First-principles data

Formula & Symmetry & Case & Functional & Remark & Result \\
\hline
Cr adatom on freestanding 1H-MoS2 (monolayer) with a triple S-column vacancy around one ring & - & - & HSE06+rVV10 on r2SCAN+rVV10 geometries & the same calculation in r2SCAN+rVV10 missed its lab check & binding energy at the most stable site, relative to the free atom (positive = bound) 3.20 eV; penetration transition-state energy vs. free atom -1.35 eV; lowest-energy-site energy with respect to an adatom on the pristine monolayer -1.98 eV; ΔE_TS for passing through the sheet (ref. adatom on pristine sheet) -0.14 eV \\
Cu & Fm-3m & Al-B pair (Al on Cu's site and interstitial B), 108-site supercell, 2.15 Å apart, sharing 4 host neighbours, B beside 5 Cu & PBEsol on rescaled r2SCAN geometries & not checked against measurements; the lone B has another site of nearly the same energy & E_bind (> 0 attractive, < 0 repulsive) -0.299 eV \\
Na adatom on free-standing 1H-MoSe2 monolayer with a Mo monovacancy & - & - & HSE06+rVV10 on r2SCAN+rVV10 geometries & the same calculation in r2SCAN+rVV10 missed its lab check & binding energy at the most stable site, relative to the free atom (positive = bound) 2.79 eV; penetration transition-state energy vs. free atom -1.81 eV; lowest-energy-site energy with respect to an adatom on the pristine monolayer -1.63 eV; ΔE_TS for passing through the sheet (ref. adatom on pristine sheet) -0.65 eV \\
one Co atom on free-standing pristine monolayer GaS & - & - & r2SCAN+rVV10 & this method missed its lab check & binding energy at the most stable site, relative to the free atom (positive = bound) 3.43 eV; penetration transition-state energy vs. free atom -1.49 eV; adsorption energy at the most stable site relative to bulk Co, negative if more stable than the bulk 1.46 eV; saddle-point energy for Co permeation through the sheet, relative to bulk Co 3.40 eV \\
single Pt atom on freestanding 1H-WSe2 monolayer with two adjacent Se column vacancies (four Se atoms missing) & - & - & RPBE on r2SCAN+rVV10 geometries & the same calculation in r2SCAN+rVV10 missed its lab check & binding energy at the most stable site, relative to the free atom (positive = bound) 4.55 eV; penetration transition-state energy vs. free atom -3.41 eV; lowest-energy-site energy with respect to an adatom on the pristine monolayer -2.82 eV; ΔE_TS for passing through the sheet (ref. adatom on pristine sheet) -1.67 eV \\
one Bi atom on free-standing monolayer 1T-TiS2 with one S vacancy in the upper face & - & - & r2SCAN+rVV10 & this method missed its lab check & binding energy at the most stable site, relative to the free atom (positive = bound) 2.15 eV; penetration transition-state energy vs. free atom 1.15 eV; adsorption energy at the most stable site relative to bulk Bi, negative if more stable than the bulk 0.40 eV; saddle-point energy for Bi permeation through the sheet, relative to bulk Bi 3.70 eV; lowest-energy-site energy with respect to an adatom on the pristine monolayer -0.85 eV; ΔE_TS for passing through the sheet (ref. adatom on pristine sheet) 2.45 eV \\
Al & Fm-3m, No. 225 & complex of substitutional Ti_Al with off-centre F_Al, 108-site supercell, pair separation 4.34 Å, lattice-site separation 4.88 Å, 1 common host neighbor, F coordinated by 3 Al & PBEsol on rescaled r2SCAN geometries & the same calculation in r2SCAN missed its lab check on indium's pairs in Cu and Ag; takes r2SCAN's k-mesh correction, which is too large for this functional; may include binding to the vacancy beside F; the interaction reaches far, so further shells and periodic images may matter; may not be converged with the k-mesh & E_bind (> 0 attractive, < 0 repulsive) 0.076 eV \\
one Ti atom on free-standing pristine hexagonal bilayer SiO2 & - & - & RPBE on r2SCAN+rVV10 geometries & the same calculation in r2SCAN+rVV10 missed its lab check & binding energy at the most stable site, relative to the free atom (positive = bound) -0.05 eV; penetration transition-state energy vs. free atom 0.97 eV \\
individual Pd atom on substrate-free graphene with an isolated C monovacancy & - & - & RPBE on r2SCAN+rVV10 geometries & the same calculation in r2SCAN+rVV10 missed its lab check & binding energy at the most stable site, relative to the free atom (positive = bound) 4.48 eV; penetration transition-state energy vs. free atom -1.09 eV; lowest-energy-site energy with respect to an adatom on the pristine monolayer -3.82 eV; ΔE_TS for passing through the sheet (ref. adatom on pristine sheet) -0.43 eV \\
Ru/1H-MoS2 free-standing monolayer with two adjacent top-face S monovacancies (one Ru atom) & - & - & HSE06+rVV10 on r2SCAN+rVV10 geometries & the same calculation in r2SCAN+rVV10 missed its lab check & binding energy at the most stable site, relative to the free atom (positive = bound) 4.80 eV; penetration transition-state energy vs. free atom -1.54 eV; lowest-energy-site energy with respect to an adatom on the pristine monolayer -2.31 eV; ΔE_TS for passing through the sheet (ref. adatom on pristine sheet) 0.95 eV \\
single Pb atom on free-standing monolayer 1H-MoSe2 with a V_MoSe6 vacancy complex (one Mo and its six Se neighbours missing) & - & - & rev-vdW-DF2 on r2SCAN+rVV10 geometries & the same calculation in r2SCAN+rVV10 missed its lab check; the empty opening is metastable & binding energy at the most stable site, relative to the free atom (positive = bound) 6.25 eV \\
one Mo atom on free-standing monolayer 1H-WSe2 with a vacancy of one W and three of its Se neighbours (cut from the upper face) & - & - & RPBE on r2SCAN+rVV10 geometries & the same calculation in r2SCAN+rVV10 missed its lab check & binding energy at the most stable site, relative to the free atom (positive = bound) 6.61 eV; penetration transition-state energy vs. free atom -5.16 eV; lowest-energy-site energy with respect to an adatom on the pristine monolayer -6.36 eV; ΔE_TS for passing through the sheet (ref. adatom on pristine sheet) -4.91 eV \\
one Pb atom on free-standing monolayer 1H-NbS2 with one S vacancy in the upper face & - & - & r2SCAN+rVV10 on rev-vdW-DF2 geometries & this method missed its lab check; noisy, as this method makes the sheet falsely magnetic & binding energy at the most stable site, relative to the free atom (positive = bound) 3.59 eV; penetration transition-state energy vs. free atom 1.95 eV; lowest-energy-site energy with respect to an adatom on the pristine monolayer 0.11 eV; ΔE_TS for passing through the sheet (ref. adatom on pristine sheet) 5.65 eV \\
lone bismuth atom on a free-standing one-layer 1H-WS2 membrane with one missing S atom in the top face & - & - & RPBE on r2SCAN+rVV10 geometries & the same calculation in r2SCAN+rVV10 missed its lab check & binding energy at the most stable site, relative to the free atom (positive = bound) 1.73 eV; penetration transition-state energy vs. free atom 7.63 eV; lowest-energy-site energy with respect to an adatom on the pristine monolayer -1.80 eV; ΔE_TS for passing through the sheet (ref. adatom on pristine sheet) 7.56 eV \\
one Al atom on freestanding graphene containing a 55-77 Stone-Wales defect & - & - & rev-vdW-DF2 on r2SCAN+rVV10 geometries & the same calculation in r2SCAN+rVV10 missed its lab check & binding energy at the most stable site, relative to the free atom (positive = bound) 1.72 eV; penetration transition-state energy vs. free atom 2.62 eV; lowest-energy-site energy with respect to an adatom on the pristine monolayer -0.58 eV; ΔE_TS for passing through the sheet (ref. adatom on pristine sheet) 3.76 eV \\
one Al adatom on 6% biaxially tensile-strained free-standing monolayer 1H-MoS2 with two S vacancies, one on each face, as near as they can be & - & - & HSE06+rVV10 on r2SCAN+rVV10 geometries & the same calculation in r2SCAN+rVV10 missed its lab check & binding energy at the most stable site, relative to the free atom (positive = bound) 5.07 eV; penetration transition-state energy vs. free atom -4.74 eV; lowest-energy-site energy with respect to an adatom on the pristine monolayer -2.33 eV; ΔE_TS for passing through the sheet (ref. adatom on pristine sheet) -1.99 eV \\
one Sb atom on free-standing graphene with a six-atom hole (one ring) whose 6 rim atoms each carry one H & - & - & rev-vdW-DF2 on r2SCAN+rVV10 geometries & the same calculation in r2SCAN+rVV10 missed its lab check & binding energy at the most stable site, relative to the free atom (positive = bound) 0.24 eV; penetration transition-state energy vs. free atom 0.97 eV; lowest-energy-site energy with respect to an adatom on the pristine monolayer -0.06 eV; ΔE_TS for passing through the sheet (ref. adatom on pristine sheet) 1.15 eV \\
Pb single atom on pristine 1H-phase WS2 monolayer, free-standing & - & - & RPBE on r2SCAN+rVV10 geometries & the same calculation in r2SCAN+rVV10 missed its lab check & binding energy at the most stable site, relative to the free atom (positive = bound) 0.43 eV; penetration transition-state energy vs. free atom 8.25 eV \\
single K atom on freestanding monolayer h-BN with a single B vacancy whose 3 rim atoms are exchanged for O & - & - & rev-vdW-DF2 on r2SCAN+rVV10 geometries & the same calculation in r2SCAN+rVV10 missed its lab check & binding energy at the most stable site, relative to the free atom (positive = bound) 0.49 eV; penetration transition-state energy vs. free atom 5.69 eV; lowest-energy-site energy with respect to an adatom on the pristine monolayer -0.27 eV; ΔE_TS for passing through the sheet (ref. adatom on pristine sheet) 5.91 eV \\
one Co atom on free-standing monolayer 1H-WS2 with one W vacancy & - & - & HSE06+rVV10 on r2SCAN+rVV10 geometries & the same calculation in r2SCAN+rVV10 missed its lab check & binding energy at the most stable site, relative to the free atom (positive = bound) 7.22 eV; lowest-energy-site energy with respect to an adatom on the pristine monolayer -6.09 eV \\
Na adatom on free-standing 1H-MoS2 monolayer with a MoS_3 vacancy cut from the upper face, one Mo removed with three of its S neighbours & - & - & rev-vdW-DF2 on r2SCAN+rVV10 geometries & the same calculation in r2SCAN+rVV10 missed its lab check & binding energy at the most stable site, relative to the free atom (positive = bound) 2.27 eV; penetration transition-state energy vs. free atom -0.58 eV; lowest-energy-site energy with respect to an adatom on the pristine monolayer -1.08 eV; ΔE_TS for passing through the sheet (ref. adatom on pristine sheet) 0.61 eV \\
1T-PtSe2 monolayer, free-standing, with adjacent upper-face and lower-face Se vacancies at minimum separation and one Cr atom & - & - & r2SCAN+rVV10 & this method missed its lab check; a lower state that displaces an atom of the sheet isn't counted & binding energy at the most stable site, relative to the free atom (positive = bound) 3.70 eV; adsorption energy at the most stable site relative to bulk Cr, negative if more stable than the bulk 0.05 eV; lowest-energy-site energy with respect to an adatom on the pristine monolayer -2.02 eV \\
free-standing monolayer h-BN with a four-atom hole (one N and its three neighbours) whose 6 rim atoms each carry one H, plus one adsorbed Ta atom & - & - & r2SCAN+rVV10 & this method missed its lab check; a lower state that displaces an atom of the sheet isn't counted & binding energy at the most stable site, relative to the free atom (positive = bound) 1.08 eV; adsorption energy at the most stable site relative to bulk Ta, negative if more stable than the bulk 7.23 eV; lowest-energy-site energy with respect to an adatom on the pristine monolayer -0.27 eV \\
Ru & P6_3/mmc, No. 194 & interstitial O-O pair, supercell of 96 sites, d(O–O) = 3.10 Å, no host neighbors in common, CN(O–Ru) = 4 each & RPBE on rescaled r2SCAN geometries & not checked against measurements; the interaction reaches far, so further shells and periodic images may matter & E_bind (> 0 attractive, < 0 repulsive) 0.424 eV \\